{"compound": "V2MgCuO7", "space_group": "Cc", "system": "temperature: 300", "method": "HSE06", "remark": "without scattering by spins", "κ_L along the highest-κ_L direction (BTE, HSE06, 300 K) [W/m-K]": 2.64, "mean phonon thermal conductivity κ_ph at 300 K for isotopically pure material (Boltzmann transport, HSE06) [W/m-K]": 2.12, "lattice contribution to the a-axis thermal conductivity at 300 K (HSE06 + BTE) [W/m-K]": 1.83, "lattice thermal conductivity along the b axis at 300 K from the Boltzmann transport equation with HSE06 [W/m-K]": 2.08, "HSE06 lattice thermal conductivity κ_lat in the c direction at 300 K from the phonon Boltzmann equation [W/m-K]": 2.63}